Simulation summary

| Compound | Symmetry | System | Method | Remark | Local p-channel spin population (PAW-sphere projection) [electrons] |
|---|---|---|---|---|---|
| quartz (SiO2) | P3221 | pair made of fluorine on the oxygen site and a hydrogen interstitial defect, charge +1, spin 1/2, about C1 symmetry, nucleus: O with 2 Si at 1.57 to 1.62 Å, 2.25 Å from the atom with the most spin | HSE06 hybrid DFT | this charge is never the stable one | 0.044 |